Crystal; Case; Theory; Remark; Log10 of the uptake rate on W(110) over that on Si3N4 (400 °C)
bare W(110) vs. amorphous Si3N4 (4.3 nm⁻² NH2, 4.3 nm⁻² NH); "initial uptake of MoOF4 after the inhibitor acetic acid (100 Pa; a full layer wherever it stays), precursor partial pressure 10 Pa"; transition-state theory on r²SCAN+rVV10 (no better than guessing on published processes); "this method missed its lab check on sticking probabilities; first steps on ideal surfaces, not a film's selectivity; one patch of a glass that a learned potential made; the slab has a lower form; this approach missed its lab check on selectivity; uptake on Si3N4 is rough; uptake on W(110) is rough"; -6.6